DFT results

Q: What does r2SCAN give for orthorhombic Hf2C [Pnma]?
A: The colour CIELAB (L*) is 67, the colour CIELAB (a*) is 4, the colour CIELAB (b*) is 2 and the colour CIELAB (C*) is 4.

Q: What does HSE06 give for tetragonal LiAgGa2Te4 [I-4]?
A: The calculated band gap is 1.98 eV.

Task: estimate the r2SCAN result for LuCuAs2 [P4/nmm].
Answer: plasma frequency 5.47 eV, rms Fermi velocity 10.7 ×10⁵ m/s, resistivity times mean free path 19.7 ×10⁻¹⁶ Ω m², lowest plasma frequency 1.36 eV, highest plasma frequency 6.63 eV and resistivity times mean free path along best axis 13.6 ×10⁻¹⁶ Ω m²

Task: estimate the r2SCAN result for rhombohedral Ca4Ag3In [R-3m].
Answer: mean Bader charge (Ca) 1.34 e, mean Bader charge (Ag) -1.28 e and mean Bader charge (In) -1.51 e

Task: estimate the r2SCAN result for monoclinic NiRuGe [Cm].
Answer: formation energy -0.14 eV per atom

Task: estimate the r2SCAN result for EuInN [P4/nmm].
Answer: magnetisation 1.35 T and spin polarisation at Fermi level 84 %

Task: estimate the r2SCAN+U+rVV10 result for trigonal Rb2LiCrCl6 [P-3m1].
Answer: electron density of states mass 7.9 m_e, effective density of conduction states at 300 K 5.6e+20 per cm³, distance to the next conduction band of its spin 0.04 eV, hole mass 6.4 m_e, hole density of states mass 6.8 m_e and effective density of valence states at 300 K 4.4e+20 per cm³

Task: estimate the r2SCAN result for D019 Ti3In.
Answer: absorption of a small sphere in water (400 to 700 nm) 15 μm²/μm³ and absorption of a small sphere in water (700 to 1350 nm) 5.7 μm²/μm³